compound	symmetry	functional	energy of mixing ΔE_mix (reference states: Pb₄SSeTe₂ and Sn₄SSeTe₂, both in space group C2/m) [meV atom⁻¹]
Sn₃Pb₅S₂Se₂Te₄	#1	PBEsol	4.509